Crystal & Symmetry & Functional & Remark & Result \\
\hline
βI-Li$_{2}$CoSiO$_{4}$ & - & r2SCAN+U and HSE06 & signs depend on the cell's orientation & e15 coefficient 0.26 C m⁻²; e24 coefficient 0.26 C m⁻²; e31 coefficient 0.39 C m⁻²; e32 coefficient 0.35 C m⁻²; e33 coefficient -0.90 C m⁻² \\
Ta3W(PO4)6 & R3 & r2SCAN+U and HSE06 & signs depend on the cell's orientation & e11 coefficient 0.00 C m⁻²; e14 coefficient 0.06 C m⁻²; e15 coefficient -0.06 C m⁻²; e22 coefficient -0.08 C m⁻²; e31 coefficient -0.11 C m⁻²; e33 coefficient -0.01 C m⁻² \\
tetragonal Al1 O4 P1 & I-4, no. 82 & DFT-r2SCAN & signs depend on the cell's orientation & e14 coefficient 0.06 C m⁻²; e15 coefficient -0.10 C m⁻²; e31 coefficient -0.26 C m⁻²; e36 coefficient 0.20 C m⁻² \\
tetragonal Ge1 O2 & I-4m2, no. 119 & DFT-r2SCAN & signs depend on the cell's orientation & e15 coefficient -0.22 C m⁻²; e31 coefficient -0.06 C m⁻² \\
trigonal Al1 H6 Li1 Mg1 & P321, no. 150 & DFT-r2SCAN & signs depend on the cell's orientation & e11 coefficient -0.02 C m⁻²; e14 coefficient -0.10 C m⁻² \\
rhombohedral In2 Mn1 O6 Ti1 & R3, no. 146 & r2SCAN+U and HSE06 & signs depend on the cell's orientation & e11 coefficient -0.51 C m⁻²; e14 coefficient 0.39 C m⁻²; e15 coefficient -0.70 C m⁻²; e22 coefficient -0.22 C m⁻²; e31 coefficient -0.75 C m⁻²; e33 coefficient -1.52 C m⁻² \\
kesterite Cu$_{2}$BeSnSe$_{4}$ & - & DFT-r2SCAN & signs depend on the cell's orientation & e14 coefficient -0.06 C m⁻²; e15 coefficient -0.06 C m⁻²; e31 coefficient -0.02 C m⁻²; e36 coefficient -0.09 C m⁻² \\
La2CuSbS5 & Ima2 & DFT-r2SCAN & signs depend on the cell's orientation & e15 coefficient 1.14 C m⁻²; e24 coefficient 0.85 C m⁻²; e31 coefficient 0.20 C m⁻²; e32 coefficient 0.68 C m⁻²; e33 coefficient 1.68 C m⁻² \\